First-principles data

formula; system; method; remark; result
AlCl3 on bare low-quartz SiO2(0001) with siloxane bridges; coverage 0.70 per nm², intact; rev-vdW-DF2//r2SCAN+rVV10; "not checked against measurements; counts from the monomer, though the vapour can be largely dimers"; binding energy to the surface (negative if bound) -0.59 eV
isolated Co⁰–Cd⁰ atom pair; lowest electronic state found, spin-unrestricted; scalar-relativistic PBE0; unlike r2SCAN's; "number of spin-up minus spin-down electrons with the atoms 0.45 Å apart 1; number of spin-up minus spin-down electrons with the atoms 1.6 Å apart 3"